Computed values

A C atom (in C6H16NSi; bonded to H, N and 2 C; one of 2 alike) of reacted SiH3(NiPr2) (split into C6H16NSi (on Cu) and H (on Cu)) on bare Cu(100) (coverage 0.99 per nm²) was studied in r2SCAN on r2SCAN+rVV10 geometries (remark: other products may be lower; the hole is probably overscreened in this small cell), where its final-state Bader charge of C, including the core-hole charge equals -0.71 e and its core-hole-induced increase in the adsorbate's Bader electron count (overestimates CT) equals 0.47.
Within r2SCAN on r2SCAN+rVV10 geometries, a C atom (in C5H5; bonded to H and 2 C, and to Ta of the surface) of the adsorbed product of the step RuCp2 → Ru(C5H5)* + C5H5* on clean (110) surface of tantalum (adsorbate coverage of 0.81 per nm²) (remark: the product may have lower forms) is found to have a Bader charge on C in the ground state of -0.24 e, a final-state Bader charge of C, including the core-hole charge of -1.26 e and a core-hole-induced increase in the adsorbate's Bader electron count (overestimates CT) of 0.90.
A C atom (in C5HF6O2; bonded to 3 F and C; C-F 1.33 to 1.38 Å, C-C 1.53 Å) of reacted hexafluoroacetylacetone (enol) (split into C5HF6O2 (on Y) and H (on O)) on bixbyite-phase Y2O3 (111) surface after fluorination (3.1 × 10¹⁴ bridging F atoms/cm²) (adsorbate coverage of 0.52 per nm²) was studied in r2SCAN on r2SCAN+rVV10 geometries (remark: other products may be lower; less sure, as electrons probably drifted into a level that the hole pulls down), where its final-state Bader charge of C, including the core-hole charge equals 0.86 e and its core-hole-induced increase in the adsorbate's Bader electron count (overestimates CT) equals 0.15.
Within r2SCAN on r2SCAN+rVV10 geometries, a C atom (in C12H29N3Ta; bonded to 2 H, N and C; one of 4 alike) of the adsorbed product of the step O-H* + Ta(NtBu)(NEt2)3 → O-Ta(NtBu)(NEt2)2* + HNEt2 on amorphous InGaZnO4 surface with OH at an areal density of 6.9 nm⁻² (adsorbate coverage of 0.86 per nm²) (remark: one small patch, and a learned potential made the glass; the surface is metastable, as it has a lower form; the product may have lower forms) is found to have a Bader charge on C in the ground state of 0.33 e, a final-state Bader charge of C, including the core-hole charge of -0.76 e, a core-hole-induced increase in the adsorbate's Bader electron count (overestimates CT) of 0.16 and a full span of initial-state C 1s XPS shifts within the set of like atoms (highest − lowest) of 0.37 eV.
A C atom (bonded to 3 H and C; one of 8 alike) of intact adsorbed Hf(NEt2)4 on bare Ru(0001) (coverage 0.63 per nm²) was studied in r2SCAN on r2SCAN+rVV10 geometries, where its Bader charge on C in the ground state equals -0.02 e, its final-state Bader charge of C, including the core-hole charge equals -1.13 e, its core-hole-induced increase in the adsorbate's Bader electron count (overestimates CT) equals 0.54 and its full span of initial-state C 1s XPS shifts within the set of like atoms (highest − lowest) equals 0.37 eV.
Within r2SCAN on r2SCAN+rVV10 geometries, a C atom (in C4H10Ga; bonded to 3 H and C; 2.4 Å above the adsorbate-free surface's top heavy atom) of reacted GaEt3 (split into C4H10Ga (on O) and C2H5 (on Ga)) on bare β-Ga2O3(010) (coverage 0.73 per nm²) (remark: the surface is metastable, as it has a lower form; other products may be lower) is found to have a Bader charge on C in the ground state of 0.05 e, a final-state Bader charge of C, including the core-hole charge of -1.08 e and a core-hole-induced increase in the adsorbate's Bader electron count (overestimates CT) of 0.12.
Within r2SCAN on r2SCAN+rVV10 geometries, a C atom (bonded to 3 H and N; one of 2 alike) of intact adsorbed SiH3(NMe2) on hydroxylated monoclinic HfO2(-111), with 2.3 terminal OH and 2.3 bridging OH per nm² (coverage 0.76 per nm²) is found to have a Bader charge on C in the ground state of 0.21 e, a final-state Bader charge of C, including the core-hole charge of -0.80 e, a core-hole-induced increase in the adsorbate's Bader electron count (overestimates CT) of 0.17 and a full span of initial-state C 1s XPS shifts within the set of like atoms (highest − lowest) of 0.29 eV.
A C atom (in C11H19O2Ti; bonded to 3 H and C; 4.4 Å above the adsorbate-free surface's top heavy atom; one of 3 alike) of the adsorbed product of the step O-Ti(C5Me5)(OMe)2* + H2O → O-Ti(C5Me5)(OH)(OMe)* + MeOH (earlier: Ti(C5Me5)(OMe)3 binds at O-H and loses OMe as MeOH) on hydroxylated anatase TiO2(001) slab with 4.7 terminally bound OH per nm² of surface (adsorbate coverage of 0.78 per nm²) was studied in r2SCAN on r2SCAN+rVV10 geometries (remark: the real surface's full reconstruction is left out; the product may have lower forms), where its Bader charge on C in the ground state equals 0.11 e, its final-state Bader charge of C, including the core-hole charge equals -1.11 e, its core-hole-induced increase in the adsorbate's Bader electron count (overestimates CT) equals 0.16 and its full span of initial-state C 1s XPS shifts within the set of like atoms (highest − lowest) equals 0.16 eV.